According to LDA, Mg_{Si} (site 5 of 6) in Si3C [P-1] (1 in 24) has a mean density of states in a window of roughly ±0.4 eV centred on E_F of 0.165 states/eV per atom.
According to PBEsol, Ti4Nb3Pt2 [P-3m1] has a mean density of states in a window of roughly ±0.2 eV centred on E_F of 0.607 states/eV per atom, a G_Hill of 87.37 GPa, an aggregate Young's modulus Y (VRH) of 226.8 GPa, a single-crystal elastic constant C11 of 301.2 GPa, a single-crystal elastic constant C12 of 139.1 GPa and a single-crystal elastic constant C13 of 129.6 GPa.
At the HSEsol level, CsHg2GaTe4 [I222] shows a calculated electronic band gap of 2.0 eV.
At the HSE12s level, RbAmO2F2 [R-3m] shows a magnetization M of 0.7 μ_B/atom.
According to MACE-MPA-0+D3(BJ) (machine-learned potential), a (100) slab of RbAgO2 [C2/c] (9.8 Å film) has a surface energy of 0.6 J/m².
According to HSE06, a (10-10) slab of LaScNi2Ga2 [P-3m1] (3.7 Å film) has a calculated electronic band gap of 0.0 eV.
According to LDA, neutral V_{La} (site 4 of 5) in MgLa14Bi [P4/mmm] (32-atom cell, from the pure elements) (remark: doubtful: it includes the strain energy of another functional's geometry) has an E_form of 1.9 eV.
According to MACE-MPA-0 (machine-learned potential), Si_{As} (site 3 of 5) in In6Ga2As5Sb3 [Pm] (1 in 10) has a substitutional energy of 1.1 eV.
At the r2SCAN level, Cr2Co3Ir3 [Fmmm] (remark: doubtful: the cell and its end members may not have kept one structure) shows a formation energy referenced to the Pm-3m phases of CrIr3 and CrCo3 of -109.6 meV atom⁻¹.
At the PBEsol+SOC level, NbVO4 [Cmcm] shows a mean density of states in a window of roughly ±0.4 eV centred on E_F of 0.480 states/eV per atom, a maximum site-projected spin moment of 1.764 μB and a maximum absolute m_orb over all atomic sites of 0.065 μB.
According to rVV10, Pb_{In} (site 2 of 7) in In7GaSe6S2 [P3m1] (1 in 21) (remark: doubtful) has a total spin moment per cell of 0.344 μB and a maximum site-projected spin moment of 0.040 μB.
According to PBEsol, neutral Sn_{i} in Hf5Sn3 [P6_3/mcm] (32-atom cell, Hf-rich) (remark: doubtful) has an E_form of 0.8 eV.